When Zr2FeGe (space group No. 11) is calculated with SevenNet-0 (machine-learned potential), the formation energy is -0.55 eV atom⁻¹. We ran DFT-HSE06 on Sc2InGaO6 (space group No. 164) and found that its formation energy is -2.57 eV atom⁻¹. We ran DFT (LDA) on Ga3AlPAs3 (space group No. 38) (remark: doubtful: it includes the strain energy of another functional's geometry) and found that its formation energy is -0.37 eV atom⁻¹. When TiRuNiAl (space group F-43m) is calculated with MS2, the formation energy is -0.69 eV atom⁻¹. We ran DFT-r2SCAN on Ti2ZnNi3Al2 (space group No. 115) and found that its formation energy is -0.55 eV atom⁻¹. When CaY2Ru (space group No. 123) is calculated with DFT-r2SCAN, the formation energy is -0.24 eV atom⁻¹. We ran DFT-r2SCAN on Rb2CdZnAs2 (space group No. 187) and found that its formation energy is -0.52 eV atom⁻¹. We ran DFT-PBEsol on AlB3P2As2 (space group No. 156) and found that its formation energy is -0.08 eV atom⁻¹. We ran DFT-r2SCAN on Ru4RhAl5 (space group P4/m) and found that its formation energy is -0.82 eV atom⁻¹. When BeB2C2 (space group No. 58) is calculated with PET-OMAD-S (machine-learned potential), the formation energy is 0.00 eV atom⁻¹. We ran SevenNet-0 (machine-learned potential) on MnCo3B2 (space group No. 42) and found that its formation energy is -0.30 eV atom⁻¹. When CdIn2SnO6 (space group No. 146) is calculated with DFT (LDA) (remark: doubtful: it includes the strain energy of another functional's geometry), the formation energy is -1.85 eV atom⁻¹. When Ba2LuSbO6 (space group No. 225) is calculated with DFT (LDA) (remark: doubtful: it includes the strain energy of another functional's geometry), the formation energy is -3.11 eV atom⁻¹. We ran DFT-PBEsol on RbCu3O2 (space group P-3m1) and found that its formation energy is -0.71 eV atom⁻¹. When NiZnSi (space group No. 131) is calculated with DFT-r2SCAN, the formation energy is -0.15 eV atom⁻¹. We ran LAK on Pb3Sn2S4Se (space group No. 160) (remark: doubtful: it includes the strain energy of another functional's geometry) and found that its formation energy is -0.59 eV atom⁻¹. We ran DFT-HSE06 on Sn2CGe (space group No. 186) and found that its formation energy is 0.71 eV atom⁻¹. When SrAl2Te4 (space group P4/nbm) is calculated with DFT-PBEsol, the formation energy is -0.82 eV atom⁻¹. When Mo2STe3 (space group No. 164) is calculated with DFT-HSE06 (remark: doubtful: it includes the strain energy of another functional's geometry), the formation energy is -0.42 eV atom⁻¹. We ran MACE-MPA-0 (machine-learned potential) on PdAgSn4 (space group P4/mmm) and found that its formation energy is -0.18 eV atom⁻¹. We ran DFT-HSE06 on PtAu2Zn (space group No. 99) (remark: doubtful: it includes the strain energy of another functional's geometry) and found that its formation energy is -0.27 eV atom⁻¹. When Zn2SnSiSb4 (space group No. 82) is calculated with DFT-r2SCAN, the formation energy is -0.06 eV atom⁻¹. We ran DFT-HSE06 on La2PtZnSi2 (space group No. 187) (remark: doubtful: it includes the strain energy of another functional's geometry) and found that its formation energy is -0.98 eV atom⁻¹. We ran AM05 on CuInSiTe4 (space group No. 82) and found that its formation energy is -0.10 eV atom⁻¹.